| crystal | space group | case | theory | DOS within ~0.2 eV of E_F [states/eV per atom] |
|---|---|---|---|---|
| L10 VRh (110) | - | d_slab = 9.5 Å | HSE06 | 0.732 |
| Au5Zn2Al2 | C2/m | (010) surface, 6.5 Å film | HSE06 | 0.277 |